The (11-20) surface of hexagonal Ni2In (terminated by Ni2In over Ni2In) was studied in r²SCAN, where its surface energy per unit area equals 1.37 J/m².
The (001) surface of MgCdZn2Se4 (I-42m) (terminated by a half-occupied layer of Zn over 2 Se) was studied in r2SCAN+rVV10, where its surface energy per unit area equals 0.64 J/m².
Within r2SCAN+rVV10, the (001) surface of GeAsP (P21) (terminated by As over P) is found to have a surface energy per unit area of 0.22 J/m².
The (100) surface of Sc2Pt3Si2 (Pbam) (terminated by Pt over Sc) was studied in r²SCAN, where its surface energy per unit area equals 1.83 J/m².